First-principles data

alpha-Al2O3 (space group R-3c), F on O's site next to interstitial H, net spin 0 μB at charge +2 and 1 μB at charge +1, in a metastable form at charge +2
functional: HSE
remark: one charge is never the lowest (negative U); the pair isn't bound at some charges
mass-weighted displacement ΔQ between charge states +2 and +1: 2.32 amu^½ Å
largest atomic displacement between the +2 and +1 charge states: 0.99 Å